Simulation summary

[DFT (PBEsol)] W (space group Im3̄m, no. 229), W-site Re impurity at the mixed dislocation (b = 1/2⟨111⟩, character angle 71°), slip vector 1/2⟨111⟩ on (110), line sense along ⟨111⟩, one defect per 8.2 Å of dislocation length: shortest bond length of Re at the dislocation core = 2.47 Å, Löwdin atomic charge of Re at the dislocation core = 0.18 e, distance of the lowest-energy site from the dislocation core centre = 1.3 Å, excess Voronoi cell volume at its preferred segregation site in the solute-free core = -3.1 %